DFT results

Compound  System  Method  Remark  Nonlocal dispersion contribution to the adsorption energy [eV]
HBr adsorbed at the bare (100) face of cubic TaN, distorted  coverage 0.65 per nm², reacted: split into Br (on Ta) and H (on Ta), 1 Br-H bond opened  r²SCAN+rVV10  the thin slab distorts; the surface is metastable, as it has a lower form  -0.18
O₃/W(110), clean surface  coverage 0.88 per nm², reacted: split into 3 × O (on W), 2 O-O bonds opened  r²SCAN+rVV10  -  -0.31
XeF₂/Cu(111), clean surface  coverage 1.14 per nm², reacted: split into Xe (unbound) and 2 × F (on Cu), 2 Xe-F bonds opened  r²SCAN+rVV10  -  -0.30
SOCl₂/Co(0001), clean surface  coverage 1.19 per nm², reacted: split into S (on Co), O (on Co) and 2 × Cl (on Co), 1 S-O and 2 S-Cl bonds opened  r²SCAN+rVV10  -  -0.60